compound, method, energy of reaction on the oxide [eV], log₁₀ S (selectivity for oxide), log10 of the dose required to coat the hole (Pa·s), log₁₀ θ (slower surface)
"SnMe3(OCH2CF3), 250 °C", PBE-D3, -0.23, 0.97, 3.47, -0.55